formula	symmetry	system	theory	result
InB3N2P2	P3m1	-	r²SCAN	average DOS within approximately ±0.2 eV of the Fermi level 0.273 states/eV per atom
YAl3N4	Cmmm	-	r²SCAN	calculated band gap 2.26 eV
PdPt	P4/mmm	at the lattice parameters of PdNi	PET-OMat-S (machine-learned potential)	shear modulus (VRH average) 111.5 GPa; VRH-averaged elastic modulus E 308.8 GPa; stiffness matrix element C11 570.4 GPa; stiffness matrix element C12 334.5 GPa; stiffness matrix element C13 420.7 GPa; stiffness matrix element C33 529.5 GPa
La3NbO7	Cmcm	+2.4% uniaxial strain along [100], other dimensions held	PBEsol	harmonic average of the effective mass of holes over crystal directions 2.000 m₀
CoNiSi2	P4/mmm	(100) biaxial strain, ε_∥ = -3.6%, ε_⊥ = 0	GFN1-xTB (tight binding)	min. optical phonon freq. at Γ (imag. as negative) 118.1 1/cm
V6GeSi	Pm-3	uniaxial [001] strain of +1.2%	SevenNet-l3i5 (machine-learned potential)	strain energy 0.838 meV atom⁻¹; longitudinal stress in uniaxial tension (+) or compression (−) 1.742 GPa
NiAs-type MnSe	P63/mmc	-0.5% uniaxial strain along [1-100]	PBE	largest on-site spin moment 4.048 μB; strain energy 0.141 meV atom⁻¹; longitudinal stress in uniaxial tension (+) or compression (−) -0.371 GPa
SnGe9	R3m	-	MACE-MPA-0 (machine-learned potential)	B_0 69 GPa